Computed values

DFT (r2SCAN) predicts that monoclinic PbAg2O2 in C2/c has a highest phonon frequency of 539 cm-1, a highest longitudinal phonon frequency at gamma of 534 cm-1, a mean phonon frequency of 212 cm-1, a Debye temperature of the mean phonon frequency of 408 K, a widest phonon gap of 76 cm-1 and a zero point energy of 39.5 meV/atom.

r2SCAN + spin-orbit coupling gives holes in monoclinic ZrHfO4 in P21/c a Seebeck coefficient at 300 K (doping 1e+18 per cm³) of 582 μV/K, a Seebeck coefficient at 300 K (doping 1e+19 per cm³) of 384 μV/K, a Seebeck coefficient at 300 K (doping 1e+20 per cm³) of 195 μV/K and a Seebeck coefficient at 300 K (doping 1e+21 per cm³) of 59 μV/K.

DFT (r2SCAN) gives hexagonal Zn5Y in P6/mmm a resistivity at 300 K of 16.0 μΩ cm.

r2SCAN + spin-orbit coupling gives electrons in rhombohedral AlGaO2 in R-3m (remark: The undoped crystal's own electrons and holes change the coefficient by 10 μV/K or more up to 10²⁰ per cm³ at 300 K, up to 10²⁰ at 600 K and up to 10²⁰ at 900 K, and the second set's often at heavier doping and lower temperature too. Those values, of which some even have their sign reversed, hang on the overlap, and on giving electrons and holes the same relaxation time. r2SCAN can close a real gap. HSE06 gives these bands a gap of 0.08 eV) a Seebeck coefficient at 300 K (doping 1e+18 per cm³) of 71 μV/K, a Seebeck coefficient at 300 K (doping 1e+19 per cm³) of 61 μV/K, a Seebeck coefficient at 300 K (doping 1e+20 per cm³) of -73 μV/K and a Seebeck coefficient at 300 K (doping 1e+21 per cm³) of -46 μV/K.